compound & symmetry & system & theory & remark & result & experimental value \\
\hline
MgZnO2 & R-3m & +1.5% biaxial strain in the (0001) plane & PBE & - & lattice constant a 3.083 Å; c 29.47 Å; calculated density 4.998 g/cc; average nearest-neighbor distance 2.153 Å; d$_{min}$(Zn–first shell) 2.174 Å; maximum distance from Zn to its first-shell neighbors 2.184 Å & - \\
zinc-blende ZnS & F$\bar{4}$3m & - & PBE & - & computed smallest valence-to-conduction band gap at the same k-point 2.006 eV & band gap 3.6 eV (sphalerite, at Γ) \\
Ga$_3$In$_4$BN$_8$ & Pm & - & HSE06@PBE & - & computed band-gap energy 1.24 eV & - \\
Nb$_2$Ni$_2$Mn$_2$O$_9$ & P$\bar{3}$c1 & - & PBE+U & - & average volume per atom 11.5 Å^3/atom & - \\
HAlO2 & - & sheet, +2.4% uniaxial strain in its plane, at right angles to a shortest lattice vector, other dimensions held & PBEsol & - & average electron effective mass 0.65 m_0 & - \\
WSSe & - & sheet & PET-OMAD-S (machine-learned potential) & without LO-TO splitting & highest Γ-point phonon frequency 415 cm⁻¹ & - \\
hcp Zn & P6$_3$/mmc & under biaxial strain of +0.75% in the (11$\bar{2}$0) plane & SevenNet-l3i5 (machine-learned potential) & - & lowest Γ-point phonon frequency excluding acoustic modes (imaginary reported as negative) 52.55 cm⁻¹ & - \\
GaAlAs$_2$ & P3m1 & - & RPBE & - & average electron effective mass 0.05 m_0 & - \\
L12 Cu$_3$Pt & - & in the PtNi$_3$ lattice & revPBE & - & DOS within ~0.2 eV of E$_F$ 0.437 states/eV per atom & - \\
AlGaN$_2$ & P3m1 & - & PBE+D3 & - & average volume per atom 11.0 Å^3/atom & - \\
AlIn$_2$ScN$_4$ & Fmmm & - & r²SCAN+D3(BJ)-ATM & - & energy relative to the Pmmm ordering -31.46 meV atom⁻¹ & - \\
Ba$_3$P & P6$_3$/mcm & external pressure of 4 GPa & LDA & - & average volume per atom 33.2 Å^3/atom & - \\